Bi on La's site in hexagonal La2O3 (P-3m1) (charge +2, on the O site with 4 La at 2.37 to 2.45 Å) was studied in r²SCAN, where its Q_La (Bader, single atom at r = 4.2 Å from the defect centre) equals 2.10 e, its q_Bader(La) averaged over 2 atoms 4.3 Å from the defect center equals 2.10 e and its Q_O (Bader, single atom at r = 5.7 Å from the defect centre) equals -1.35 e.